Computed values

[harmonic transition-state theory on RPBE//rev-vdW-DF2] reaction Si(CH3)3(OC(CF3)(CHC(CF3)(O)))* → hfac* + Si(CH3)3* on Ru(0001), hfac: hexafluoroacetylacetonate: log10(k_rev/s⁻¹) at 300 °C, per site at unit coverages = 0.1, log10 of the fraction of gas-phase collisions with the surface that lead to reaction at 300 °C = -22.3
[harmonic transition-state theory on RPBE//rev-vdW-DF2] step in which adsorbed N2H4 and adsorbed F react to give adsorbed NH2NH and adsorbed HF on Ir(111): log10(k_rev/s⁻¹) at 300 °C, per site at unit coverages = 7.9